DFT results

r²SCAN run on ErPbPd [P-62m] finished: colour parameter L* = 77, a* = 6, color parameter b* = 7, C*ab = 9
r²SCAN run on Ga4PtSn2Sr2 [I4/mmm] finished: colour parameter L* = 80, a* = 2, color parameter b* = -4, C*ab = 4
r²SCAN run on Au2Ge2LaY [P3m1] finished: colour parameter L* = 81, a* = 1, color parameter b* = 12, C*ab = 12
r²SCAN run on Au11CuLa [C2/m] finished: colour parameter L* = 82, a* = 2, color parameter b* = 10, C*ab = 10
r²SCAN run on half-Heusler MgPtSb [F-43m] finished: colour parameter L* = 55, a* = 36, color parameter b* = -4, C*ab = 36
r²SCAN run on BaMgSn3 [I-4m2] finished: colour parameter L* = 80, a* = 2, color parameter b* = -2, C*ab = 2
r²SCAN run on Ag4Mg3 [I4/mmm] finished: colour parameter L* = 89, a* = 1, color parameter b* = -5, C*ab = 5
r²SCAN run on As2S3Sc6Se [C2/m] finished: colour parameter L* = 55, a* = -2, color parameter b* = -5, C*ab = 5
r²SCAN run on Th3B2C3 [P2/m] finished: colour parameter L* = 68, a* = 3, color parameter b* = 4, C*ab = 5
r²SCAN+U run on Ba4Nb3O12V [Im-3m] finished: colour parameter L* = 31, a* = 21, color parameter b* = -6, C*ab = 22
r²SCAN+rVV10 run on CuScSe3Tl [P21/m] finished: colour parameter L* = 58, a* = -4, color parameter b* = -7, C*ab = 8
r²SCAN run on HfMg3Pd12 [P4/mmm] finished: colour parameter L* = 81, a* = -2, color parameter b* = -2, C*ab = 3
r²SCAN run on IrPt2 [P-3m1] finished: colour parameter L* = 90, a* = 1, color parameter b* = 2, C*ab = 2
r²SCAN run on GeNiPt2 [I4/mcm] finished: colour parameter L* = 85, a* = -2, color parameter b* = 5, C*ab = 5
r²SCAN run on Sc5ZnSn3 [P63/mcm] finished: colour parameter L* = 76, a* = -1, color parameter b* = 7, C*ab = 7
r²SCAN run on B2CCeIr2 [I4/mmm] finished: colour parameter L* = 77, a* = 0.00, color parameter b* = 3, C*ab = 3